Simulation summary

Ba2TiO4 in P21/c, (001) surface by r2SCAN+rVV10 (remark: about 1.0 eV more on a face of like energy) => semilocal EA -0.35 eV, IE (semilocal DFT) 4.43 eV
MgGa(HPO4)(PO4)·2H2O in P21, (10-1) surface by r2SCAN+rVV10 => E_surf 0.95 J m-2
Fe-Os compound Fe11Os5 in No. 123 by r²SCAN => crystal density 12.84 g/cm3, energy relative to the most stable decomposition products 84 meV/atom, E_coh per atom 5.66 eV per atom, electronic DOS g(E_F) 0.55 per eV per atom
Ag4HgGe2S7 in No. 9 by r²SCAN => crystal density 5.24 g/cm3, energy relative to the most stable decomposition products 3 meV/atom, E_coh per atom 3.18 eV per atom; vs measured: density 5.321 g/cm³ (monoclinic, calculated from X-ray cell)
Rh2Si (rhodium silicide) in No. 62, (2 1 0) surface by r²SCAN => WF 4.88 eV
Ag2GaAlS4 (silver gallium aluminum sulfide) in No. 82 by r2SCANh => ΔE_f -0.81 eV per atom
CsNiFeF6 (cesium nickel iron fluoride) in No. 74 by r2SCAN+U => average volume per atom 15.5 A^3/atom
Y15CoO16(O2)8 in No. 8 by r²SCAN => crystal density 5.21 g/cm3, energy relative to the most stable decomposition products 50 meV/atom, E_coh per atom 6.34 eV per atom
Hf2MoC3 (hafnium molybdenum carbide) in No. 164 by r²SCAN => bulk modulus B_0 280 GPa
stannite-type Cu2FeGeSe4, (1 1 1) surface by r²SCAN (remark: may be polar) => E_surf 0.48 J m-2
AgZn2InTe4 (silver zinc indium telluride) in No. 121, (1 1 0) surface by r²SCAN => E_surf 0.29 J m-2
Sc-Ru-Al compound Sc6Ru7Al16 in No. 225, (1 1 1) surface by GGA-PBEsol => E_surf 1.84 J m-2
Ni5B3 (nickel boride) in No. 63, (1 3 0) surface, no spin by r²SCAN => WF 5.36 eV
Cd5SeS4 in No. 160 by HSE => calculated bandgap energy 1.71 eV
CaPbTi2O6 in Amm2 by r²SCAN => calculated bandgap energy 2.73 eV
CdZn2O3 (cadmium zinc oxide) in No. 9 by r²SCAN (remark: no self-trapped carrier was found) => self-trapping energy E_ST of a hole 0.00 eV